Computed values

optB88-vdW//rev-vdW-DF2 predicts that the surface step TaCl5* + Al* ⟶ TaCl4* + AlCl* on Al3Ta(110) terminated by Al (remark: this method puts whole depositions too far uphill; the program warned about an electronic state) has a reaction energy (each species adsorbed separately) of -0.67 eV.

LAK with a full core hole on r2SCAN geometries gives the mean spectrum of 8 random O atoms in am-InGaZnO4 (defect-free, quenched sample 3, 1 eV broadening, energy scale calibrated to ZnO's measured peak) (remark: such values missed their lab check; a learned potential made the glass) an onset of the O K-edge absorption (where the cross-section reaches 0.25 Mb) of 532.06 eV, a centroid of the O K-edge absorption (over 528 to 548 eV) of 538.54 eV, a peak energy of the O K-edge absorption (1st of 2 peaks) of 534.4 eV and a peak energy of the O K-edge absorption (2nd of 2 peaks) of 537.9 eV.

PBEsol on HSE06 geometries gives a vacancy of Si next to interstitial F in 4H-SiC (space group P63mc) (4H polytype, charge 0, spin 3/2, on the hexagonal site of Si, about Cs symmetry, nucleus: C with 4 Si at 1.87 to 1.89 Å, 2.86 Å from the atom with the most spin, mean of 2 alike) (remark: a state with opposed spins is lower; not HSE06's ground state) an isotropic ¹³C hyperfine coupling a of 7.03 MHz, an axial ¹³C hyperfine coupling b (A∥ = a + 2b) of 1.66 MHz and a net spin on the atom (in its Voronoi cell) of 0.048 electrons.

r2SCAN-D4//ωB97X-D3(BJ) predicts that the gas-phase ion-pair formation e⁻ + AlBr3(NHMe2) → AlBr3⁻ + HNMe2⁺ + e⁻ (remark: not checked against measurements) has a thermochemical threshold energy at 0 K of 8.08 eV.